Computed values

- TaW₂MoS₈ (space group Pmm2): optB86b-vdW (remark: doubtful: it includes the strain energy of another functional's geometry) formation energy -1.05 eV atom⁻¹
- PbF2 (space group Fm-3m), (111) surface, 13.6 Å film: PBEsol mean NN distance 2.467 angstrom, slab thickness between the outermost nuclei 11.52 angstrom, shortest interatomic distance 2.436 angstrom
- molybdenum diselenide (MoSe₂), two-dimensional crystal: LDA computed VBM–CBM gap 1.63 eV
- epsilon-Cu₃Sn (100) surface (space group Pmmn), 6.4 Å thin film: PBE density of electronic states g(E) within roughly 0.2 eV on either side of the Fermi level 0.365 states/eV per atom
- InCu₃O₂ (space group R3̄m): PBE unit-cell parameter a 5.937 angstrom, c 9.816 angstrom, mass density 5.610 g cm⁻³, mean NN distance 1.974 angstrom, shortest interatomic distance 1.858 angstrom
- In₃PAsSb (space group Pm), neutral phosphorus-on-indium antisite defect (PIn) (site 1 of 6), 24-atom supercell, referenced to the pure elements: PBE defect formation enthalpy ΔHf 1.57 eV
- stishovite (SiO2) (space group P42/mnm), (110) surface, 14.8 Å film: LDA E_vac − E_VBM 8.18 eV [measured: SiO2 (amorphous): ionisation energy = 9.4 eV]
- Na2ReIBr5, sheet: PBE EA 5.06 eV